Simulation summary

PBEsol run on rhombohedral FeCoSi₄(11-20) (R-3m), film 3.8 angstroms in thickness (remark: doubtful) finished: average nearest-neighbor distance = 2.277 Å, z_max − z_min of the slab's atomic positions = 2.080 Å, closest atom–atom distance = 2.272 Å
PBE run on trigonal MnTiSb₂(11-20) (P-3m1), film 8.0 angstroms in thickness finished: E_vac − EF = 4.42 eV
PBEsol run on orthorhombic Mg₂Zn₂S₃Te (Amm2) finished: formation enthalpy = -0.93 eV per atom
MACE-MPA-0+D3(BJ) (machine-learned potential) run on monoclinic YInSc₂Al₂N₆ (C2) finished: formation enthalpy = -1.33 eV per atom